Simulation summary

At the r²SCAN level, a CaSb$_2$S$_2$F$_4$(110) slab (space group I4/mmm, tetragonal) (remark: perhaps lowered by a distortion) shows a surface energy per unit area of 0.32 J/m^2.